{"formula": "orthorhombic YLaO3", "case": "(100) slab, t_film = 6.0 Å", "xc": "HSE06", "ionization potential [eV]": 6.0}